Q: What does HSE06+BSE give for MgSnSSe (P63mc)?
A: The optical transition energy (median) is 4.337 eV.

Q: What does rev-vdW-DF2 give for CO2 (P42/mnm)?
A: The optical transition energy (median) is 8.914 eV.